Q: What does r2SCAN+rVV10 give for the (110) surface of Heusler MnFe2Al (Fm-3m) (4.0 Å film) (remark: not the ground state)?
A: The calculated bandgap is 0.00 eV.

Task: estimate the PBEsol result for a neutral In-site vacancy (V_In) (site 2 of 7) in As6In7N (R3m) (periodic cell with 42 atoms) (remark: doubtful: the moment doesn't fit the electron count, so bands are partly filled on this k-mesh).
Answer: net μ_spin per cell 1.654 μ_B and maximum local spin moment 0.382 μ_B

Q: What does r2SCAN+D3(BJ)-ATM give for Au2BaSbSn (I-4m2)?
A: The volume is 26.5 Å3/atom.

Q: What does HSE06 give for Al5Fe6Mn(010) (Cmmm) (film thickness 6.0 Å)?
A: The average DOS within approximately ±0.2 eV of the Fermi level is 0.224 states/eV per atom, the near-EF spin polarization is 28.62 % and the maximum local spin moment is 3.244 μ_B.

Task: estimate the HSE06 result for Fe2NiPt2Si2 (Cm).
Answer: calculated bandgap 0.00 eV

Task: estimate the GFN1-xTB (tight binding) result for a neutral native Ge interstitial (Ge_i) in ordered Ge3.5Si1.5C2 (Cm) (periodic cell with 42 atoms).
Answer: average DOS within approximately ±0.4 eV of the Fermi level 0.176 states/eV per atom

Q: What does HSE06+D3(BJ) give for ordered Hf0.5Ti0.5TaSe4 (Cm) (remark: doubtful: it includes the strain energy of another functional's geometry)?
A: The formation energy is -1.12 eV/atom.

Q: What does r²SCAN give for AgIn5Mg4 (P4/mmm)?
A: The average DOS within approximately ±0.4 eV of the Fermi level is 0.356 states/eV per atom.